Crystal	Symmetry	System	Method	Remark	Result
Ag1 Ir1	P-6m2	fixed IrCu cell	DFT-PBEsol	-	resistivity from phonons at 300 K (along c) 13.65 μΩ cm; electrons' mean free path at 300 K 5.553 nm
stumpflite (PtSb)	-	-	DFT-PBEsol	doubtful	resistivity from phonons at 300 K (along c) 20.74 μΩ cm; electron-phonon coupling constant λ 0.616
Ag1 Li1	P-6m2	fixed LiPt cell	DFT-r2SCAN	-	resistivity from phonons at 300 K (along c) 7.399 μΩ cm
C2 Hf1 Ta1	P4/mmm	superlattice with a 1 + 1 repeat	DFT-PBEsol	-	resistivity from phonons at 300 K (along c) 12.77 μΩ cm; electron-phonon coupling constant λ 0.552; electrons' mean free path at 300 K 6.969 nm
B2 Ir3 La1	P6/mmm	-	DFT-PBEsol	-	resistivity from phonons at 300 K (along c) 39.39 μΩ cm